- CaY (#164): r²SCAN enthalpy of formation 0.0 eV atom⁻¹
- Sr2Pt2Bi3 (C2/m): r2SCAN+rVV10 enthalpy of formation -0.6 eV atom⁻¹